With rev-vdW-DF2, we obtain for the reaction N2O* → NO* + N* on Ru(0001) precovered with 1.3 hfac per nm² (1.59 nm² cell, hfac: hexafluoroacetylacetonate) (remark: this method missed its lab check on clean surfaces' barriers) a transition-state energy relative to the adsorbed reactant of 0.07 eV, a reverse activation barrier from the separately adsorbed products of 2.39 eV and an E_a,app (from the gas-phase reactant) of -1.12 eV.
With r2SCAN+rVV10//rev-vdW-DF2, we obtain for SiHCl3(ads) → SiCl3(ads) + H(ads) on the Cu(111) surface (remark: the same calculation in rev-vdW-DF2 missed its lab check) a transition-state energy relative to the adsorbed reactant of 0.17 eV and an E_a,app (from the gas-phase reactant) of -0.33 eV.
With r2SCAN+rVV10//rev-vdW-DF2, we obtain for the elementary step AlCl3* → AlCl2* + Cl* on RuAl(100) (Al termination) with CO pre-adsorbed at 11.2 per nm² (surface cell area 1.07 nm²) (remark: the same calculation in rev-vdW-DF2 missed its lab check on clean surfaces' barriers; it may split as it lands; the saddle has no imaginary mode on a rigid slab; the layer rearranges into a higher form than its reference, and a lower one may exist) a transition-state energy relative to the adsorbed reactant of 1.15 eV.
With RPBE//rev-vdW-DF2, we obtain for the reaction Rh(EtCp)(cod)* → Rh(cod)* + (EtCp)* on Rh(111) precovered with 7.6 O per nm² (1.57 nm² cell, cod: 1,5-cyclooctadiene) (remark: includes a transfer of charge that depends on the cell, and is probably overstated; the layer has a lower arrangement that the search missed; the layer rearranges into a higher form than its reference, and a lower one may exist; the search may have missed a lower arrangement of the layer; the saddle is mainly another motion than the bond's breaking; the reactant is unbound in this method, so this means little) a transition-state energy relative to the adsorbed reactant of 2.00 eV.
Calculations on the decomposition of surface-bound CH3CCH2N(CH3)CH3 to surface-bound N(CH3)2 and CH3CCH2 on aluminum-terminated Ni2Al3(10-11) with r2SCAN+rVV10//rev-vdW-DF2 (remark: the same calculation in rev-vdW-DF2 missed its lab check) yield a transition-state energy relative to the adsorbed reactant of 0.81 eV.
With optB88-vdW//rev-vdW-DF2, we obtain for the reaction CH2CCHCHCHCHCC* → CCHCHCHCHCC* + CH2* on Al/Cu-terminated θ-CuAl2(101) (remark: the same calculation in rev-vdW-DF2 missed its lab check; a much lower path may exist) a transition-state energy relative to the adsorbed reactant of 1.64 eV.
With rev-vdW-DF2, we obtain for MoCl5(a) → MoCl4(a) + Cl(a) on Si-terminated Mo3Si(110) predosed to a coverage of 14.8 H atoms/nm² (surface cell area 1.35 nm²) (remark: this method missed its lab check on clean surfaces' barriers; the layer rearranges into a higher form than its reference, and a lower one may exist; a lower path, on which other bonds change too, may exist) a transition-state energy relative to the adsorbed reactant of 0.37 eV and a difference in gas-referenced transition-state energy between the covered and clean surfaces (covered − clean) of 0.68 eV.
Calculations on the reaction Al(Me-amd)(C2H5)* → Al(Me-amd)* + C2H5* on Al-terminated NiAl(100) (Me-amd: N,N'-dimethylacetamidinate) with rev-vdW-DF2 (remark: this method missed its lab check; the barrier may be too low, as DFT didn't follow the whole path) yield a transition-state energy relative to the adsorbed reactant of 1.05 eV.